Meep, on r2SCAN predicts that Hf3Zr (P6_3/mmc, hexagonal) has a dense-line contrast of the mask of 92.8 % and a mask ΔBF between two pitches of 10.4 nm.
Meep, on r2SCAN predicts that Ho2Re2C3 (C2/m, monoclinic) has a dense-line contrast of the mask of 95.6 % and a mask ΔBF between two pitches of 5.5 nm.
Meep, on r2SCAN predicts that CaGdHg2 (Fm-3m) has a dense-line contrast of the mask of 94.6 % and a mask ΔBF between two pitches of 14.3 nm.
Meep, on r2SCAN gives Zr3Co4Ge2Si2 (Immm, orthorhombic) a dense-line contrast of the mask of 95.3 % and a mask ΔBF between two pitches of 5.7 nm.
Meep, on r2SCAN predicts that CaPr2Sn2 (P4/mbm, tetragonal) has a dense-line contrast of the mask of 93.0 % and a mask ΔBF between two pitches of 14.0 nm.
Meep, on r2SCAN predicts that D022 niobium trialuminide has a dense-line contrast of the mask of 90.6 % and a mask ΔBF between two pitches of 10.5 nm.
Meep, on r2SCAN predicts that SrLa3Te4 (Cmmm) has a dense-line contrast of the mask of 95.4 % and a mask ΔBF between two pitches of 6.8 nm.
Meep, on r2SCAN predicts that Sr2CuCoN2 (Pmmm) has a dense-line contrast of the mask of 99.4 % and a mask ΔBF between two pitches of 6.4 nm.
Meep, on r2SCAN with the gap of HSE06 gives CuPdO2 (Pmna, orthorhombic) a dense-line contrast of the mask of 99.9 % and a mask ΔBF between two pitches of 7.3 nm.
Meep, on r2SCAN gives V8N (P4_2/mnm, tetragonal) a dense-line contrast of the mask of 91.6 % and a mask ΔBF between two pitches of 13.0 nm.
Meep, on r2SCAN gives Ba10Bi4O3 (I4/mmm) a dense-line contrast of the mask of 95.1 % and a mask ΔBF between two pitches of 12.8 nm.
Meep, on r2SCAN gives CsCl-type RhIn (Pm-3m) a dense-line contrast of the mask of 98.8 % and a mask ΔBF between two pitches of 7.2 nm.